Simulation summary

1. low-density amorphous structure of InGaZnO4 at 4.75 grams per cubic centimetre, O atom (bonded to 3 Ga at 1.87 to 1.90 Å), quenched sample no. 6, free of defects: r2SCAN with semicore states (remark: such values missed their lab check; a learned potential made the glass) quadrupole coupling C_Q of ¹⁷O 5.80 MHz
2. amorphous 1:3:2 indium-gallium-zinc oxide, O atom (bonded to 3 Ga; 3.29 Å from the defect) at interstitial H (charge -1; as a hydroxyl; nearest metals Ga at 2.5 Å, Zn at 2.5 Å, Ga at 2.6 Å, In at 3.0 Å and Zn at 3.4 Å): LAK on r2SCAN geometries (remark: such values missed their lab check; a learned potential made the glass; metals trap two of the electrons, and in HSE06 such forms are almost never as stable as charge +1) quadrupole coupling C_Q of ¹⁷O 5.40 MHz
3. amorphous 4:2:3 indium-gallium-zinc oxide, O atom (bonded to 4 In; 2.87 Å from the defect) at an O vacancy holding one H (charge +1; as H on metal; the missing O was bonded to 2 In and 1 Zn; nearest metals In at 2.0 Å, Zn at 2.1 Å, In at 2.1 Å, Ga at 3.5 Å and In at 3.5 Å): r²SCAN (remark: such values missed their lab check; a learned potential made the glass) quadrupole coupling C_Q of ¹⁷O 2.45 MHz, field-gradient asymmetry η 0.17
4. amorphous 1:4:1 indium-gallium-zinc oxide, O atom (bonded to 1 In and 2 Ga at 1.83 to 2.14 Å) (the 3rd highest in coupling of 3 such), quenched sample no. 2, free of defects: HSE06 on r2SCAN geometries (remark: such values missed their lab check; a learned potential made the glass) quadrupole coupling C_Q of ¹⁷O 5.25 MHz